r2SCAN predicts that GaAlB3N5 (R3m) has an enthalpy of formation of -0.9 eV atom⁻¹. AM05 predicts that Mg2SiSe4 (I-42m, #121) (remark: doubtful: it includes the strain energy of another functional's geometry) has an enthalpy of formation of -0.9 eV atom⁻¹.